InGa3As4 in P3m1
functional: HSE12
theoretical bandgap: 1.07 eV
measured: In0.25Ga0.75As (alloy, F-43m): band gap 1.18 eV (film, strained on GaAs, optical measurement)

monoclinic YVOSe2 in C2/m, external pressure of 2.5 GPa
functional: HISS
remark: doubtful
theoretical bandgap: 0.72 eV

tetragonal AlBN2 in P-4m2, external pressure of 6 GPa
functional: DD-RSH-CAM
theoretical bandgap: 4.75 eV

cubic ZrRhBi in F-43m, under biaxial strain of +2% in the (001) plane
functional: HSE06
theoretical bandgap: 1.18 eV

rhombohedral Ga2Al2PBi3 in R3m
functional: HSE06
theoretical bandgap: 0.00 eV

tetragonal Cr7Ir in I4/mmm
functional: PBEsol+DMFT
theoretical bandgap: 0.00 eV

orthorhombic NaHO in Cmc21
functional: SOGGA11-X
theoretical bandgap: 7.40 eV

monoclinic Hf2TiZrN4 in P2/m
functional: HSE03
theoretical bandgap: 0.00 eV